Mg/Ge co-doped rocksalt AlN with 25% Mg and 25% Ge on the cation sites, zero pressure, one Al₂₄Mg₁₂Ge₁₂N₄₈ SQS
functional: HSE06 on r²SCAN+rVV10 geometries
remark: not checked against measurements
highest occupied level relative to that of the wurtzite phase, aligned at the anions: -0.42 eV
ΔCBM vs. wurtzite, anion alignment: 0.13 eV

AlN with 8.33% cation-site Sb doping in the layered-hexagonal (h-BN-type) phase, layers held planar, zero pressure, one Al₄₄Sb₄N₄₈ SQS
functional: HSE06 on r²SCAN+rVV10 geometries
remark: not checked against measurements
highest occupied level relative to that of the wurtzite phase, aligned at the anions: 0.63 eV
ΔCBM vs. wurtzite, anion alignment: 0.04 eV

Mg/Zr co-doped rocksalt Al₀.₇₅Sc₀.₂₅N with 8.33% Mg and 8.33% Zr on the cation sites, zero pressure, one Al₂₈Sc₁₂Zr₄Mg₄N₄₈ SQS
functional: HSE06 on r²SCAN+rVV10 geometries
remark: not checked against measurements
highest occupied level relative to that of the wurtzite phase, aligned at the anions: 0.60 eV
ΔCBM vs. wurtzite, anion alignment: -0.58 eV

B1-phase Zn₀.₆₇Mg₀.₃₃O with Si occupying 4.17% of the cation sites and 4.17% of the cation sites vacant for charge compensation, zero pressure, one Zn₂₈Mg₁₆Si₂O₄₈ SQS
functional: HSE06 on r²SCAN+rVV10 geometries
remark: not checked against measurements
highest occupied level relative to that of the wurtzite phase, aligned at the anions: -0.13 eV
ΔCBM vs. wurtzite, anion alignment: 0.62 eV

zinc blende GaN with Li on 16.7% of the cation sites and Nb on 16.7% of the cation sites, stress-free, one quasi-random Ga32Li8Nb8N48 cell
functional: HSE06 on r²SCAN+rVV10 geometries
remark: not checked against measurements
highest occupied level relative to that of the wurtzite phase, aligned at the anions: -0.49 eV
ΔCBM vs. wurtzite, anion alignment: 0.24 eV

zinc blende GaN with Be on 16.7% of the cation sites and Ge on 16.7% of the cation sites, stress-free, one quasi-random Ga32Be8Ge8N48 cell
functional: HSE06 on r²SCAN+rVV10 geometries
remark: not checked against measurements
highest occupied level relative to that of the wurtzite phase, aligned at the anions: -0.34 eV
ΔCBM vs. wurtzite, anion alignment: -0.05 eV

AlN in the flat-layer P6_3/mmc-type hexagonal structure (planarity imposed), with Be on 12.5% and Ge on 12.5% of cation sites, zero pressure, one Al₃₆Be₆Ge₆N₄₈ SQS
functional: HSE06 on r²SCAN+rVV10 geometries
remark: not checked against measurements
highest occupied level relative to that of the wurtzite phase, aligned at the anions: 1.12 eV
ΔCBM vs. wurtzite, anion alignment: 0.07 eV

Ca/Ge co-doped rocksalt GaN with 25% Ca and 25% Ge on the cation sites, zero pressure, one Ga₂₄Ca₁₂Ge₁₂N₄₈ SQS
functional: HSE06 on r²SCAN+rVV10 geometries
remark: not checked against measurements
highest occupied level relative to that of the wurtzite phase, aligned at the anions: -0.29 eV
ΔCBM vs. wurtzite, anion alignment: 0.15 eV

rock salt GaN with Sr on 4.17% of the cation sites and Zr on 4.17% of the cation sites, stress-free, one quasi-random Ga44Sr2Zr2N48 cell
functional: HSE06 on r²SCAN+rVV10 geometries
remark: not checked against measurements
highest occupied level relative to that of the wurtzite phase, aligned at the anions: 0.05 eV
ΔCBM vs. wurtzite, anion alignment: -1.04 eV

zinc blende AlN with Be on 4.17% of the cation sites and Ti on 4.17% of the cation sites, stress-free, one quasi-random Al44Be2Ti2N48 cell
functional: HSE06 on r²SCAN+rVV10 geometries
remark: not checked against measurements
highest occupied level relative to that of the wurtzite phase, aligned at the anions: 0.15 eV
ΔCBM vs. wurtzite, anion alignment: -0.49 eV

AlN in the flat-layer P6_3/mmc-type hexagonal structure (planarity imposed), with Sr on 4.17% and Si on 4.17% of cation sites, zero pressure, one Al₄₄Sr₂Si₂N₄₈ SQS
functional: HSE06 on r²SCAN+rVV10 geometries
remark: not checked against measurements
highest occupied level relative to that of the wurtzite phase, aligned at the anions: 0.59 eV
ΔCBM vs. wurtzite, anion alignment: 0.09 eV